Computed values

When Ni6Pd3Pt [Pm] is calculated with MS1, the density of states within about 0.4 eV of the Fermi energy is 0.602 states/eV per atom, the spin polarization P close to the Fermi level is -41.51 % and the largest on-site spin moment is 1.128 μ_B.
When a Ti atom occupying a Mn lattice site in Mn2O5Sr2 [Pbam] (1 in 8) is calculated with r2SCAN (remark: not the ground state), the total spin magnetic moment of the cell is 29 μ_B and the largest on-site spin moment is 3.652 μ_B.
When CaFe2Si2 [Fmmm] is calculated with PBEsol, the mean atomic volume is 15 Å³ per atom.
When Rh substituting for Os in Cs2OsZnC6N6 [Fm-3m] (1 in 4) is calculated with HSE06, the computed largest energy gap near the Fermi level is 3.402 eV, the computed energy gap between occupied and unoccupied states is 1.643 eV, the total spin magnetic moment of the cell is 1 μ_B and the largest on-site spin moment is 0.591 μ_B.
When a (001) film of CaPd2Sn (about 11 Å thick (on the ordered crystal's own axes), with Cd for the outermost Ca) is calculated with HSE12, the density of states within about 0.2 eV of the Fermi energy is 0.348 states/eV per atom.
We ran PBEsol on the neutral K vacancy (next to 4 Au and 2 I) in AuI4K5 [I4/mmm] (30-atom cell, from the pure elements) and found that its ΔEf is 3.7 eV.
When a (11-20)-oriented surface of Cu3NiSi2Sr2 [P3m1] (8.1 Å film) is calculated with HSE03, the computed bandgap is 0.0 eV.
We ran r2SCAN on the neutral Ge vacancy in AlC2GeTi4 [P-6m2] (32-atom cell) and found that its mean outward displacement of first-shell atoms from the defect site is -0.003 Å and its displacement d_max of the most displaced host atom is 0.077 Å.